Simulation summary

We ran HSE06 on a (11-20)-oriented surface of InGa4AsSb4 in R3m, #160 (film thickness 4.3 Å) (remark: doubtful: it includes the strain energy of another functional's geometry) and found that its surface energy per unit area is 0.4 J/m^2.

We ran rev-vdW-DF2 on a sheet of VTeI in P21/m (1 layer) and found that its net magnetic moment μ is 0.7 Bohr magnetons per atom.

When Sn replacing Ag in chalcopyrite AgAlTe2 (on 1 of 8 sublattice sites) is calculated with r2SCAN+D3(BJ), the ΔE_sub is 2.3 eV.

When a (110)-oriented surface of WRhPt intermetallic in I4mm, #107 (film thickness 3.9 Å) is calculated with PBEsol, the electron work function is 5.0 eV.

When a neutral S vacancy (site 3 of 6) in a sheet of TaSn3S6Se2 (36-atom host supercell) is calculated with EV93, the DOS near E_F (about ±0.4 eV) is 0.224 states/eV per atom.

When neutral Ga on the In site (site 1 of 2) in ordered In0.8Ga0.2As in I-4m2, #119 (30-atom host supercell, chemical potentials taken from the elemental phases) is calculated with PBEsol, the formation energy E_f is -0.2 eV.

When a (10-10)-oriented surface of gadolinium palladium antimonide (GdPdSb) in P63mc, #186 (film thickness 3.9 Å) is calculated with PBEsol+U+SOC (remark: doubtful: it includes the strain energy of another functional's geometry), the surface energy per unit area is 1.3 J/m^2.

We ran HSE06 on Sc replacing Ba in barium lanthanum niobium oxide (Ba2LaNbO6) in C2/m, #12 (on 1 of 6 sublattice sites) and found that its calculated width of the largest electronic gap close to E_F is 4.088 eV, its calculated HOMO-LUMO gap is 0.000 eV, its net μ_spin per cell is 1 μ_B and its maximum local spin moment is 0.234 μ_B.

We ran rev-vdW-DF2 on CaPt2GaSi in P4/nmm and found that its calculated energy band gap is 0.0 eV.

We ran PBEsol on spinel Mg2VO4 and found that its ΔH_f is -2.6 eV/atom.

We ran HSE06 on a neutral H interstitial in Sc2Pd2Ge3 in P21/m (28-atom cell, from the pure elements) (remark: doubtful: it includes the strain energy of another functional's geometry) and found that its formation energy E_f is 0.4 eV.

We ran PBEsol on Fe3Pt4Ni2 intermetallic in C2/m, #12 and found that its net magnetic moment μ is 1.2 Bohr magnetons per atom.